Computed values

Mg2Pd9Ag (space group P4/mmm) by r²SCAN → electrons per atom (filled shells, Pd 4d) 9.4, band centre from the Fermi level (filled shells, Pd 4d) -2.48 eV, electrons per atom (filled shells, Ag 4d) 9.8, band centre from the Fermi level (filled shells, Ag 4d) -4.44 eV
Cs6K3AlSb4 (space group P6_3/mmc, #194) by r2SCAN+rVV10 → shear modulus 9.0 GPa, Young's modulus 22.7 GPa, Poisson ratio 0.26, density 3.99 g/cm³, hydrostatic bulk modulus 15.9 GPa, universal anisotropy index 0.06